compound; space group; system; theory; remark; top optical phonon [cm⁻¹]
MgCd4O5; I-4; -1.5% uniaxial strain along [001]; r2SCAN meta-GGA; without LO-TO splitting; 517